Simulation summary

compound; symmetry; system; method; result
Sc3CoC4; Immm; (100) surface, 5.1 Å film; DFT-LDA; density of states within about 0.2 eV of the Fermi level 0.843 states/eV per atom
full-Heusler Pd2LiGe; -; (110) surface, 10.6 Å film; r2SCAN+rVV10; density of states within about 0.2 eV of the Fermi level 0.424 states/eV per atom
hcp hafnium; -; (10-10) surface, 21.9 Å film; r2SCAN meta-GGA; density of states within about 0.2 eV of the Fermi level 0.940 states/eV per atom
Ti4CN; I-4m2; (100) surface, 6.2 Å film; DFT (PBEsol); density of states within about 0.2 eV of the Fermi level 0.741 states/eV per atom
C49-titanium disilicide; -; -; DFT (PBE); density of states within about 0.2 eV of the Fermi level 0.258 states/eV per atom
CdI2-type nickel ditelluride; -; -; DFT (PBE); "density of states within about 0.2 eV of the Fermi level 0.524 states/eV per atom; mean Fermi velocity 6.102 10⁵ m/s"
B19 TiPt; Pmma; -; r2SCAN meta-GGA; "density of states within about 0.2 eV of the Fermi level 0.829 states/eV per atom; mean Fermi velocity 3.806 10⁵ m/s"
MoP; P63/mmc; -; PW91; "density of states within about 0.2 eV of the Fermi level 0.431 states/eV per atom; mean Fermi velocity 5.966 10⁵ m/s"
orthorhombic VTa2C3; Immm, orthorhombic; (100) surface, 9.2 Å film; DFT (PBEsol); density of states within about 0.2 eV of the Fermi level 0.489 states/eV per atom
TiP-type hafnium phosphide; P63/mmc, hexagonal; (11-20) surface, 9.1 Å film; r2SCAN meta-GGA; density of states within about 0.2 eV of the Fermi level 0.460 states/eV per atom
4Hb-TaSe2; P63/mmc; sheet, 2 layers; r2SCAN+D3(BJ); density of states within about 0.2 eV of the Fermi level 0.643 states/eV per atom
titanium monosilicide; -; (010)-oriented slab, about 8 Å thick, with Hf for the outermost Ti; AM05; density of states within about 0.2 eV of the Fermi level 0.731 states/eV per atom
hexagonal Ru3Mo; P63/mmc, hexagonal; (0001) surface, 6.5 Å film; r2SCAN meta-GGA; density of states within about 0.2 eV of the Fermi level 1.009 states/eV per atom
hexagonal MoHfN2; P-6m2, hexagonal; (11-20) surface, 7.4 Å film; DFT (PBEsol); density of states within about 0.2 eV of the Fermi level 0.668 states/eV per atom
orthorhombic Pd5PtSi3; Amm2, orthorhombic; (010) surface, 22.2 Å film; DFT (PBEsol); density of states within about 0.2 eV of the Fermi level 0.213 states/eV per atom
monoclinic SnTaSe4; P2/m, monoclinic; two-dimensional crystal, 1 layer; r2SCAN+rVV10; density of states within about 0.2 eV of the Fermi level 0.400 states/eV per atom
cubic CdLi3; Fm-3m, cubic; -; PBEsol+D3; "density of states within about 0.2 eV of the Fermi level 0.442 states/eV per atom; mean Fermi velocity 7.863 10⁵ m/s"
alpha-molybdenum diboride; -; -; r2SCAN+rVV10; "density of states within about 0.2 eV of the Fermi level 0.478 states/eV per atom; mean Fermi velocity 6.694 10⁵ m/s"
TiH2; -; (101) film, about 8 Å thick, with F for the outermost H; DFT (PBEsol); density of states within about 0.2 eV of the Fermi level 0.561 states/eV per atom
monoclinic WGeSi; C2/m, monoclinic; -; r2SCAN meta-GGA; density of states within about 0.2 eV of the Fermi level 0.112 states/eV per atom
tetragonal Rh2NdSi2; I4/mmm, tetragonal; (100) surface, 4.0 Å film; DFT (PBE); density of states within about 0.2 eV of the Fermi level 0.739 states/eV per atom
Au2La; -; (110)-oriented slab, about 8 Å thick; DFT (PBEsol); density of states within about 0.2 eV of the Fermi level 0.750 states/eV per atom
hcp ruthenium; P63/mmc, hexagonal; (0001) surface, 10.6 Å film; DFT (PBE); density of states within about 0.2 eV of the Fermi level 1.137 states/eV per atom
tetragonal FeRuV2; P4/mmm, tetragonal; (110) surface, 8.3 Å film; DFT (PBE); "density of states within about 0.2 eV of the Fermi level 1.072 states/eV per atom; spin polarisation near the Fermi level 19.32 %; largest spin moment on one atom 1.383 μB"